Calculated properties

formula & space group & case & functional & remark & mean density of states in a window of roughly ±0.2 eV centred on E$_F$ [states/eV per atom] \\
\hline
HfTiN$_2$ & P$\bar{6}$m2 & under biaxial strain of -1% in the (11$\bar{2}$0) plane & PBE & - & 0.246 \\
RbBi2 & Fd-3m & on the lattice of CsBi2 & PBE & doubtful & 0.679 \\
Ta$_4$CBr & P4mm & - & PBE & - & 0.752 \\
Sr2CuCl4I2 & I4/mmm & - & LDA & doubtful: it relaxed to a cell whose proportions differ from the given one's by over 8% & 0.405 \\